Computed values

At the r2SCAN level, Al2Ga3TlAs6 (No. 156) (remark: doubtful: the gap is so narrow that the bands may be inverted) shows an effective mass of electrons of 0.04 m_0.
At the PBEsol+SOC level, SnMn2O4 (No. 65) shows an effective mass of electrons of 0.35 m_0.
At the r2SCAN+D3(BJ) level, Pt2HfS6 (No. 148) shows an effective mass of electrons of 1.06 m_0.
According to LDA, PbNa2K2O4 (No. 12) has an effective mass of electrons of 0.33 m_0.